Calculated properties

Task: estimate the r2SCAN result for AgYS$_{2}$ (space group I4$_{1}$md).
Answer: crystal density 4.93 g/cm3, decomposition energy ΔE$_{d}$ (compound minus competing phases) 21 meV per atom and cohesive energy (E$_{coh}$) 4.77 eV atom⁻¹